Calculated properties

crystal, symmetry, system, method, remark, result
excess Na atom dissolved in P-doped SiO2 glass with P:Si of 1:8, -, EF − E_VBM = Eg/2, r2SCAN+rVV10 on r2SCAN geometries, not checked against measurements; the glass is a bond-switching model, lowest-energy charge state 1 e
"Pca2_1 HfO2:(Y,Si) with 6.25% Y and 3.12% Si on the cation sublattice and 1.56% charge-compensating V_O on the O sublattice", -, "relaxed lattice parameters and positions (zero stress), one Hf29Y2SiO63 SQS, no configurational averaging", r2SCAN+rVV10, -, effective coordination number of Y 6.7; mean bond length at Y sites 2.258 Å; effective coordination number of Hf 6.6; mean bond length at Hf sites 2.125 Å; effective coordination number of Si 4.0; mean bond length at Si sites 1.678 Å
amorphous 10:1:1 indium-gallium-zinc oxide, -, "O atom (bonded to 3 In; 3.31 Å from the defect) at an O vacancy (charge +2; the missing O was bonded to 4 In; nearest metals In at 2.2 Å, In at 2.5 Å, In at 2.6 Å, In at 2.6 Å and In at 3.7 Å)", HSE06 on r2SCAN geometries, such values missed their lab check; a learned potential made the glass, C_Q(¹⁷O) 5.77 MHz
AlAs, -, "cobalt-on-aluminum substitution, M_tot = 2 μ_B at q = 0, M_tot = 3 μ_B at q = -1", DFT (r2SCAN), such values missed their lab check, "relaxation energy in charge state 0, from the equilibrium geometry of charge state -1 0.08 eV; S (q = 0, from the q = -1 geometry) 4.1; effective harmonic phonon energy of the q = 0 potential energy curve in the 0/-1 configuration coordinate diagram 15 meV; relaxation energy in charge state -1, from the equilibrium geometry of charge state 0 0.11 eV; S (q = -1, from the q = 0 geometry) 5.2; effective harmonic phonon energy of the q = -1 potential energy curve in the 0/-1 configuration coordinate diagram 17 meV"
an isolated pair of neutral O and Tc atoms, -, "lowest electronic state found, positive if the Tc end is positive", scalar-relativistic r2SCAN, -, dipole moment with the atoms 0.15 Å apart 0.78 D; dipole moment with the atoms 0.2 Å apart -1.78 D; dipole moment with the atoms 0.25 Å apart -1.68 D; dipole moment with the atoms 0.3 Å apart -1.62 D; dipole moment with the atoms 0.35 Å apart -1.60 D; dipole moment with the atoms 0.4 Å apart -1.65 D
BCoMo, Pnma, "r2SCAN-relaxed structure, b < a < c", HSE06 + Boltzmann transport with a constant mean free path, the same calculation in r2SCAN missed its lab check, "295 K ordinary Hall coeff. (low field, B along a, − for electrons, + for holes) 6.84 ×10⁻¹⁰ m³/C; low-field ordinary Hall constant at 295 K for a field applied along the b direction (positive if hole-like) 8.11 ×10⁻¹⁰ m³/C; low-field ordinary Hall coefficient RH at 295 K for B ∥ c -7.32 ×10⁻¹⁰ m³/C; orientationally averaged weak-field ordinary Hall coefficient at 295 K 2.54 ×10⁻¹⁰ m³/C"
quartz (O2Si), P3_221, "carbon–tin complex (C(O)–Sn(Si)), charge +1, spin 1/2, about C1 symmetry, nucleus: O with 1 C at 1.42 Å, 1 Si at 1.70 Å and 1 Sn at 2.30 Å, part of the defect, 1.42 Å from the atom with the most spin", r2SCAN on HSE06 geometries, this charge is never the stable one; in a test radical the isotropic part was over 25% off the all-electron value, ¹⁷O isotropic hyperfine coupling constant -10.5 MHz; ¹⁷O dipolar hyperfine coupling T (A∥ = a_iso + 2T) -9.27 MHz
bare W(110), -, "HfCl4 adsorbed on a full inhibitor layer of methanethiol (bound by MeSH → CH3S* + ½ H2; 8.1 per nm²), less one molecule per cell,, 1.48 nm² cell", transition-state theory on optB88-vdW//r2SCAN+rVV10, not checked against measurements; the reference layer relaxed to a lower form; with estimated vibrations, log10 of the rate coefficient for molecular desorption in s⁻¹ at 150 °C 11.5; log10 of the rate coefficient for molecular desorption in s⁻¹ at 250 °C 12.5
"Zr(NMe2)4 adsorbed on Ge(100)-(2×1), with one Cl on each dimer atom", -, "coverage 0.78 per nm², reacted: ZrC8H24N4Cl (with Cl from the surface, on Ge)", rev-vdW-DF2//r2SCAN+rVV10, not checked against measurements; other products may be lower, energy change on reactive adsorption of the gas-phase molecule (negative if exothermic) -1.18 eV
"MoCl5 adsorbed at the hydroxylated (001) surface of anatase TiO2, with a terminal OH density of 4.7 nm⁻²", -, "molecular adsorbate, areal density 0.78 nm⁻²", RPBE-D3//r2SCAN+rVV10, not checked against measurements; the real surface's reconstruction is left out, "electronic adsorption energy ΔE_ads, exothermic negative -1.24 eV"
a-InGaZnO4, -, "O atom (bonded to 2 In and 2 Ga; to 1 In and 2 Ga without the defect; 3.85 Å from the defect) at an O vacancy (charge 0; the missing O was bonded to 2 Ga and 1 Zn; nearest metals Ga at 1.1 Å, Zn at 2.1 Å, Ga at 2.8 Å, Ga at 3.0 Å and Ga at 3.2 Å)", DFT (r2SCAN), not checked against measurements; a learned potential made the glass; with the core hole its sign may differ, "O 1s binding energy shift in the initial-state approximation, relative to the O mean in the pristine film 0.38 eV; change in the atom's initial-state O 1s binding energy on introducing the defect 0.32 eV"
dissociation of adsorbed Ta(NH2)F2 to adsorbed TaF2 and NH2 on N-terminated ε-TaN(10-11), -, -, harmonic transition-state theory on rev-vdW-DF2, this method missed its lab check on barriers, "log10 of the forward rate constant in s⁻¹ at 200 °C 6.9; log10 of the forward rate constant in s⁻¹ at 300 °C 8.0; log10 of the forward rate constant in s⁻¹ at 400 °C 8.7; log10 of the reverse rate constant in s⁻¹ at 300 °C, per site at unit coverages 5.6"
GeSi3, P-4m2, "interstitial As, an ordered alloy, with the pure elements as reservoirs", r2SCAN with HSE06 band edges, a lower state may be missing; not checked against measurements, formation energy with the Fermi level at midgap 3.83 eV; most stable charge state with the Fermi level at midgap 0.00 e
gas-phase dissociative electron attachment e⁻ + SiF2(NHMe) → SiF2⁻ + NHMe, -, -, r2SCAN-D4//ωB97X-D3(BJ), not checked against measurements, thermochemical threshold at 0 K 1.92 eV
Rh cluster with 3 atoms on Cu(100), -, not reacted with the substrate, RPBE, the same calculation in r2SCAN+rVV10 missed its lab check, energy of the heaped or upright form less the flat-lying form 1.52 eV
the aqueous equilibrium [Zr(OH)5(H2O)]⁻ ⇌ [Zr(OH)6]²⁻ + H⁺, -, -, ωB97M-V/SMD//B3LYP-D4 with 12 explicit outer waters plus a DLPNO-CCSD(T) correction found without them, the same calculation in ωB97M-V/SMD missed its lab check; the method's mean absolute error on like measurements is 1.9 log units, pK_a at 25 °C 10.8
dissociation of RuOCl2⁻ into RuOCl and Cl⁻ in the gas phase, -, -, ωB97M-V//ωB97X-D3(BJ), not checked against measurements; a ground state's spin is unsure, dissociation energy at 0 K 3.00 eV
O vacancy holding one H in amorphous Ga-Zn oxide (Ga:Zn = 1:5), -, "charge: +1, H–Ga bond: 1.61 Å, H–Zn bond: 1.76 Å, nearest O to H: 2.78 Å", DFT (r2SCAN), a learned potential made the glass; this method's wavenumbers just missed their lab check, highest harmonic wavenumber of H 1736 cm^-1; Bader charge of H -0.42 e
amorphous Si3N4 with 4.3 NH2 and 4.3 NH per 100 Å² of surface, -, "RuO4 adsorbed on a full inhibitor layer of pivalic acid (bound by tBuCOOH + NH2* → C5H9O2* + NH3; 3.4 per nm²), 1.16 nm² surface unit cell", r2SCAN+rVV10, its electronic state is in doubt; one patch of a glass that a learned potential made; the slab has a lower form, "shortest ruthenium–hydrogen distance, from the molecule to an inhibitor 3.11 Å; height of the precursor's Ru relative to the undisturbed layer's topmost non-H atom 1.7 Å; sum of the Bader net atomic charges over the adsorbed molecule -0.13 e"
Ru(0001) (clean surface), -, "reaction Ru(dmbd)(CO)3 → Ru(dmbd)(CO)2* + CO* (Ru(dmbd)(CO)3 = tricarbonyl(2,3-dimethylbutadiene)ruthenium) at a full inhibitor layer of acetic acid (bound by AcOH → C2H3O2* + ½ H2; 7.6 per nm²), 10 Pa gas pressure, 1.57 nm² cell", transition-state theory on rev-vdW-DF2//r2SCAN+rVV10, "not checked against measurements; a surface atom is drawn up, over an unknown barrier; from a constrained structure, not a true saddle; other bonds change too; the inhibitors move aside, over an unknown barrier; the top may be a constrained point on the way into the layer; with estimated vibrations", "log k (base 10, k in s⁻¹) for the surface reaction from the adsorbed state at 250 °C -40.0"
"loss of one F atom from adsorbed AlFI2 to the surface, forming AlI2* and F*, on Al-terminated Al3Ta(110)", -, -, harmonic transition-state theory on rev-vdW-DF2, this method missed its lab check on barriers, "log10 of the forward rate constant in s⁻¹ at 200 °C 6.1; log10 of the forward rate constant in s⁻¹ at 300 °C 7.3; log10 of the forward rate constant in s⁻¹ at 400 °C 8.2; log10 of the reverse rate constant in s⁻¹ at 300 °C, per site at unit coverages 12.5; log10 γ at 300 °C, γ = reaction probability per gas-surface collision 0.0"
SnO2 (P42/mnm) with Cl on 1.56% of the O sites (8.6×10²⁰ cm⁻³), -, "periodic array of neutral dopants, at the undoped r2SCAN lattice, site symmetry mm2, no spin-orbit coupling", DFT (r2SCAN), "not checked against measurements; another form is close in energy, and other methods may prefer it", "M_rms·V_cell for dopant scattering of electrons (q = 0.66 Å⁻¹, states 1.28 eV from Ec) 46 eV Å³"
gas-phase reaction LaCl2(OiPr) → LaCl2 + OiPr, -, -, PBE0-D3(BJ), -, "La-O internuclear distance to the outgoing ligand in the undissociated reactant 2.072 Å; total Wiberg-Mayer bond order to the leaving ligand 1.18; compliance-based force constant of the bond that breaks 281 N/m; q_Bader(LG), reactant (LG = leaving group) -0.64 e; vertical electronic dissociation energy (unrelaxed fragments) 497 kJ/mol"
Ge-centred dangling bond with Si₂Ge back-bonds near the SiO2/Si0.25Ge0.75(001) interface with Si0.25Ge0.75 at its own relaxed lattice constant, -, "0.9 Å into the Si0.25Ge0.75 from interface 1, total charge 0, reaction: Ge-H → bare Ge + H in a nearby bond", r2SCAN + transition-state theory with a kT/h prefactor, one path at one site in one model; the same calculation in HSE06 missed its lab check, log₁₀ of the forward reaction rate (s⁻¹) including zero-point energy at 125 °C -13.5; log₁₀ of the forward reaction rate (s⁻¹) including zero-point energy at 400 °C -2.5